First-principles data

MS-PBEl run on eldfellite (NaFeS2O8), Ru(Fe), 1 in 4 (remark: not the ground state) finished: total spin magnetic moment of the cell = 16 μ_B, highest spin magnetic moment among all atomic sites = 4.162 μ_B
hybrid DFT (HSE06) run on MnNb2S6, neutral Nb vacancy in a sheet, 27-atom cell (remark: not the ground state) finished: total spin magnetic moment of the cell = 9 μ_B, highest spin magnetic moment among all atomic sites = 3.349 μ_B
Hartree-Fock run on CaMoSiO5 [C2/c], Al substituting for Si, 1 in 4 finished: total spin magnetic moment of the cell = 7 μ_B, highest spin magnetic moment among all atomic sites = 1.343 μ_B
DFT-PBEsol run on magnesium metasilicate post-perovskite, Cr(Si), 8.33% Cr finished: total spin magnetic moment of the cell = 2 μ_B, highest spin magnetic moment among all atomic sites = 1.725 μ_B
r²SCAN+rVV10 run on GeSi3 [P-4m2], Co substituting for Si (site 3 of 4), 1 in 24 finished: total spin magnetic moment of the cell = 1 μ_B, highest spin magnetic moment among all atomic sites = 0.955 μ_B
MS-PBEl run on S1 Se1 Zr1 [No. 10], V(S)⁰, 24-atom cell (remark: doubtful: the moment doesn't fit the electron count, so bands are partly filled on this k-mesh) finished: total spin magnetic moment of the cell = 1.852 μ_B, highest spin magnetic moment among all atomic sites = 0.233 μ_B
optB88-vdW run on N2 O2 Pt1 [No. 166], Ag(Pt), 1 in 7 (remark: doubtful: the moment doesn't fit the electron count, so bands are partly filled on this k-mesh) finished: total spin magnetic moment of the cell = 2.317 μ_B, highest spin magnetic moment among all atomic sites = 0.511 μ_B
HLE16 run on In1 Na1 Se1 Te1 [No. 9], Sb(Te), 1 in 8 finished: total spin magnetic moment of the cell = 0.978 μ_B, highest spin magnetic moment among all atomic sites = 0.415 μ_B
DFT (LDA) run on hexagonal rubidium hexafluorogermanate [No. 186], Rb(i)⁰, 36-atom cell (remark: doubtful) finished: total spin magnetic moment of the cell = 0.000 μ_B, highest spin magnetic moment among all atomic sites = 0.000 μ_B
r²SCAN+rVV10 run on barium lanthanum ruthenium oxide (Ba2LaRuO6) [No. 148], Te(Ru), 1 in 4 (remark: not the ground state) finished: total spin magnetic moment of the cell = 8 μ_B, highest spin magnetic moment among all atomic sites = 1.649 μ_B
DFT-PBEsol run on LiH2SeI [Pmma], As substituting for Se, 1 in 8 finished: total spin magnetic moment of the cell = 1 μ_B
DFT-PBEsol run on B2 K1 O6 Sb1 [No. 148], Li(i)⁰, 40-atom cell finished: total spin magnetic moment of the cell = 1 μ_B, highest spin magnetic moment among all atomic sites = 0.183 μ_B
DFT (r2SCAN) run on MgZn2S3 [I-4m2], neutral Mg vacancy, 30-atom cell finished: total spin magnetic moment of the cell = 2 μ_B, highest spin magnetic moment among all atomic sites = 0.264 μ_B
hybrid DFT (HSE06) run on As1 La1 Se1 Sr1 [No. 160], P(Se), 1 in 7 (remark: doubtful) finished: total spin magnetic moment of the cell = 0.500 μ_B, highest spin magnetic moment among all atomic sites = 0.090 μ_B
LDA+U run on cuprite cuprous oxide, Bi(Cu), 1 in 16 (remark: doubtful: the moment doesn't fit the electron count, so bands are partly filled on this k-mesh) finished: total spin magnetic moment of the cell = 1.834 μ_B, highest spin magnetic moment among all atomic sites = 0.289 μ_B
rMS-RPBEl run on chalcopyrite copper gallium sulfide, Ru(Cu), 1 in 10 finished: total spin magnetic moment of the cell = 3 μ_B, highest spin magnetic moment among all atomic sites = 1.892 μ_B